Computed values

Formula; System; Theory; Remark; Result
3C-SiC (F-43m) with N on 3.12% of the Si sites (1.5×10²¹ cm⁻³); periodic array of neutral dopants, at the undoped r2SCAN lattice, site symmetry 3m, no spin-orbit coupling; r²SCAN; "not checked against measurements; the valence band edge is ill-defined"; "computed mean energy of the majority-spin impurity band in the gap (above the valence band edge) 1.00 eV; computed bottom of the majority-spin impurity band in the gap (above the valence band edge) 0.74 eV; computed top of the majority-spin impurity band in the gap (above the valence band edge) 1.13 eV; filling of the majority-spin impurity band in the gap 100 %; share on N of the majority-spin impurity band in the gap 36 %; share on N's neighbors of the majority-spin impurity band in the gap 31 %"
Ce-doped InGaZnO₄ (R3m, 25% of In sites substituted, 3.1×10²¹ cm⁻³); Ga/Zn layer-ordered crystal, periodic neutral dopants, pristine r2SCAN cell, no SOC; HSE06 on r²SCAN geometries; not checked against measurements; "computed mean energy of the majority-spin impurity band in the gap (above the valence band edge) 3.07 eV; computed bottom of the majority-spin impurity band in the gap (above the valence band edge) 3.04 eV; computed top of the majority-spin impurity band in the gap (above the valence band edge) 3.08 eV; filling of the majority-spin impurity band in the gap 100 %; share on Ce of the majority-spin impurity band in the gap 99 %; share on Ce's neighbors of the majority-spin impurity band in the gap 0.0 %"
W-doped InGaZnO₄ (R3m, 25% of In sites substituted, 3.1×10²¹ cm⁻³); Ga/Zn layer-ordered crystal, periodic neutral dopants, pristine r2SCAN cell, no SOC; HSE06 on r²SCAN geometries; "not checked against measurements; dopant states pin the Fermi level, so the carrier count is an estimate"; "computed mean energy of the majority-spin impurity band in the gap (above the valence band edge) 3.07 eV; computed bottom of the majority-spin impurity band in the gap (above the valence band edge) 2.70 eV; computed top of the majority-spin impurity band in the gap (above the valence band edge) 3.27 eV; filling of the majority-spin impurity band in the gap 100 %; share on W of the majority-spin impurity band in the gap 78 %; share on W's neighbors of the majority-spin impurity band in the gap 9 %"
Al-doped 4H-SiC (P6₃mc, 1.56% of C sites substituted, 7.6×10²⁰ cm⁻³); r2SCAN cell dimensions of the dopant-free crystal, periodic neutral dopants, h site 4-fold coordinated by Si, local point group 3m, spin-orbit effects excluded; LAK on r²SCAN geometries; "not checked against measurements; another form is close in energy, and other methods may prefer it"; "computed mean energy of the majority-spin impurity band in the gap (above the valence band edge) 1.01 eV; computed bottom of the majority-spin impurity band in the gap (above the valence band edge) 0.76 eV; computed top of the majority-spin impurity band in the gap (above the valence band edge) 1.23 eV; filling of the majority-spin impurity band in the gap 100 %; share on Al of the majority-spin impurity band in the gap 20 %; share on Al's neighbors of the majority-spin impurity band in the gap 30 %"
SnO₂ (tetragonal, P42/mnm) with 2.08% Bi occupancy of the Sn site (5.7×10²⁰ cm⁻³); non-SOC calculation, ordered array of neutral impurities, host at its undoped r2SCAN lattice constants; LAK on r²SCAN geometries; not checked against measurements; "computed mean energy of the majority-spin impurity band in the gap (above the valence band edge) 1.41 eV; computed bottom of the majority-spin impurity band in the gap (above the valence band edge) 1.26 eV; computed top of the majority-spin impurity band in the gap (above the valence band edge) 1.44 eV; filling of the majority-spin impurity band in the gap 100 %; share on Bi of the majority-spin impurity band in the gap 31 %; share on Bi's neighbors of the majority-spin impurity band in the gap 48 %"
SiGe (space group F-43m) doped with N to 1.5×10²¹ cm⁻³ (6.25% substitution of Si); periodically doped ordered alloy, neutral impurities, r2SCAN cell parameters from before doping, excluding SOC; HSE06 on r²SCAN geometries; "not checked against measurements; its carriers are neither clearly free nor bound"; "computed mean energy of the majority-spin impurity band in the gap (above the valence band edge) 0.69 eV; computed bottom of the majority-spin impurity band in the gap (above the valence band edge) 0.11 eV; computed top of the majority-spin impurity band in the gap (above the valence band edge) 0.89 eV; filling of the majority-spin impurity band in the gap 74 %; share on N of the majority-spin impurity band in the gap 13 %; share on N's neighbors of the majority-spin impurity band in the gap 38 %"
2H-MoSe2 (P63/mmc) with Br on 6.25% of the Se sites (2.0×10²¹ cm⁻³); bulk layered crystal, periodic array of neutral dopants, at the undoped r2SCAN+rVV10 lattice, no spin-orbit coupling; TASK on r²SCAN+rVV10 geometries; "not checked against measurements; its carriers are neither clearly free nor bound"; "computed mean energy of the majority-spin impurity band in the gap (above the valence band edge) 1.01 eV; computed bottom of the majority-spin impurity band in the gap (above the valence band edge) 0.65 eV; computed top of the majority-spin impurity band in the gap (above the valence band edge) 1.41 eV; filling of the majority-spin impurity band in the gap 82 %; share on Br of the majority-spin impurity band in the gap 7 %; share on Br's neighbors of the majority-spin impurity band in the gap 79 %"
ZnO (P63mc) with Mo on 2.08% of the Zn sites (8.8×10²⁰ cm⁻³); periodic array of neutral dopants, at the undoped r2SCAN lattice, no spin-orbit coupling; LAK on r²SCAN geometries; not checked against measurements; "computed mean energy of the majority-spin impurity band in the gap (above the valence band edge) 0.77 eV; computed bottom of the majority-spin impurity band in the gap (above the valence band edge) 0.77 eV; computed top of the majority-spin impurity band in the gap (above the valence band edge) 0.77 eV; filling of the majority-spin impurity band in the gap 100 %; share on Mo of the majority-spin impurity band in the gap 67 %; share on Mo's neighbors of the majority-spin impurity band in the gap 21 %"
GaN (P63mc) with Si on 1.39% of the N sites (6.1×10²⁰ cm⁻³); periodic array of neutral dopants, at the undoped r2SCAN lattice, no spin-orbit coupling; r²SCAN; "not checked against measurements; the valence band edge is ill-defined"; "computed mean energy of the majority-spin impurity band in the gap (above the valence band edge) 0.59 eV; computed bottom of the majority-spin impurity band in the gap (above the valence band edge) 0.48 eV; computed top of the majority-spin impurity band in the gap (above the valence band edge) 0.65 eV; filling of the majority-spin impurity band in the gap 100 %; share on Si of the majority-spin impurity band in the gap 21 %; share on Si's neighbors of the majority-spin impurity band in the gap 25 %"
GaAs (space group F-43m) doped with C to 1.4×10²¹ cm⁻³ (6.25% substitution of Ga); non-SOC calculation, ordered array of neutral impurities, host at its undoped r2SCAN lattice constants; LAK on r²SCAN geometries; "not checked against measurements; its carriers are neither clearly free nor bound"; "computed mean energy of the majority-spin impurity band in the gap (above the valence band edge) 1.20 eV; computed bottom of the majority-spin impurity band in the gap (above the valence band edge) 0.51 eV; computed top of the majority-spin impurity band in the gap (above the valence band edge) 1.38 eV; filling of the majority-spin impurity band in the gap 65 %; share on C of the majority-spin impurity band in the gap 18 %; share on C's neighbors of the majority-spin impurity band in the gap 34 %"
InP (space group F-43m) doped with Ge to 1.2×10²¹ cm⁻³ (6.25% substitution of In); neutral dopants in a periodic supercell, lattice constants fixed at the undoped r2SCAN+rVV10 values, without SOC; TASK on r²SCAN geometries; "not checked against measurements; its carriers are neither clearly free nor bound"; "computed mean energy of the majority-spin impurity band in the gap (above the valence band edge) 1.84 eV; computed bottom of the majority-spin impurity band in the gap (above the valence band edge) 1.36 eV; computed top of the majority-spin impurity band in the gap (above the valence band edge) 1.96 eV; filling of the majority-spin impurity band in the gap 91 %; share on Ge of the majority-spin impurity band in the gap 25 %; share on Ge's neighbors of the majority-spin impurity band in the gap 41 %"
diamond:N (Fd-3m host, 1.56% N occupancy of the C sites, 2.8×10²¹ dopants per cm³); neutral impurities periodically arranged on sites of 3m symmetry, undoped crystal's r2SCAN cell dimensions, no spin-orbit interaction; r²SCAN; not checked against measurements; "computed mean energy of the majority-spin impurity band in the gap (above the valence band edge) 2.29 eV; computed bottom of the majority-spin impurity band in the gap (above the valence band edge) 1.87 eV; computed top of the majority-spin impurity band in the gap (above the valence band edge) 2.45 eV; filling of the majority-spin impurity band in the gap 100 %; share on N of the majority-spin impurity band in the gap 27 %; share on N's neighbors of the majority-spin impurity band in the gap 47 %"
1.3×10²¹ cm⁻³ B-doped SiC (polytype 4H, P63mc, C-site dopant fraction 2.78%); dopants: neutral and periodic, site: quasi-cubic, neighbors: 4 Si, lattice: undoped r2SCAN, site symmetry: 3m, SOC: off; TASK on r²SCAN geometries; "not checked against measurements; another form is close in energy, and other methods may prefer it; its carriers are neither clearly free nor bound; the valence band edge is ill-defined"; "computed mean energy of the majority-spin impurity band in the gap (above the valence band edge) 0.06 eV; computed bottom of the majority-spin impurity band in the gap (above the valence band edge) -0.33 eV; computed top of the majority-spin impurity band in the gap (above the valence band edge) 0.29 eV; filling of the majority-spin impurity band in the gap 85 %; share on B of the majority-spin impurity band in the gap 17 %; share on B's neighbors of the majority-spin impurity band in the gap 16 %"
1.3×10²¹ cm⁻³ N-doped SiC (polytype 4H, P63mc, Si-site dopant fraction 2.78%); neutral dopant in a periodic supercell, quasi-cubic site with 4 C neighbors, undoped r2SCAN lattice parameters, C_s site symmetry, without SOC; TASK on r²SCAN geometries; "not checked against measurements; another form is close in energy, and other methods may prefer it; the valence band edge is ill-defined"; "computed mean energy of the majority-spin impurity band in the gap (above the valence band edge) 1.04 eV; computed bottom of the majority-spin impurity band in the gap (above the valence band edge) 0.74 eV; computed top of the majority-spin impurity band in the gap (above the valence band edge) 1.25 eV; filling of the majority-spin impurity band in the gap 100 %; share on N of the majority-spin impurity band in the gap 34 %; share on N's neighbors of the majority-spin impurity band in the gap 33 %"
Ga-doped 4H-SiC (P6₃mc, 1.56% of C sites substituted, 7.6×10²⁰ cm⁻³); r2SCAN cell dimensions of the dopant-free crystal, periodic neutral dopants, h site 4-fold coordinated by Si, local point group 3m, spin-orbit effects excluded; TASK on r²SCAN geometries; "not checked against measurements; another form is close in energy, and other methods may prefer it"; "computed mean energy of the majority-spin impurity band in the gap (above the valence band edge) 0.87 eV; computed bottom of the majority-spin impurity band in the gap (above the valence band edge) 0.63 eV; computed top of the majority-spin impurity band in the gap (above the valence band edge) 1.14 eV; filling of the majority-spin impurity band in the gap 100 %; share on Ga of the majority-spin impurity band in the gap 30 %; share on Ga's neighbors of the majority-spin impurity band in the gap 23 %"
N-substituted 3C-SiC (F-43m, 1.56% of the Si sublattice, dopant concentration 7.6×10²⁰ cm⁻³); neutral impurities periodically arranged on sites of 3m symmetry, undoped crystal's r2SCAN cell dimensions, no spin-orbit interaction; LAK on r²SCAN geometries; not checked against measurements; "computed mean energy of the majority-spin impurity band in the gap (above the valence band edge) 1.12 eV; computed bottom of the majority-spin impurity band in the gap (above the valence band edge) 0.94 eV; computed top of the majority-spin impurity band in the gap (above the valence band edge) 1.20 eV; filling of the majority-spin impurity band in the gap 100 %; share on N of the majority-spin impurity band in the gap 36 %; share on N's neighbors of the majority-spin impurity band in the gap 33 %"